Calculations on Ti–V_O pair (threefold O site) in HfO2 at Δμ(O) = −1.7 eV with VASP (HSE06 single points, Freysoldt) yield a depth of the first electron of 2.26 eV, a correlation energy U of 0.222 eV and a binding energy of 0.456 eV.
Calculations on InAlS3 (Pnma) with r²SCAN+rVV10 yield an energy above competing phases of 8 meV/atom.
Calculations on SrCuSb (P6_3/mmc, no. 194) with r²SCAN+rVV10 yield a net moment of 0.0 μB per atom.
With r²SCAN+rVV10, we obtain for LaPdBi (F-43m) an energy of formation of -1.1 eV per atom.